DFT results

monoclinic Sr₂SiAs₂TeO₁₂ (C2/m, no. 12); HSE06; average volume per atom 13 Å³/atom
TlInSe2 (C2/c), (110) surface; r2SCAN+rVV10 (remark: perhaps lowered by a distortion); surface energy per unit area 0.4 J m⁻²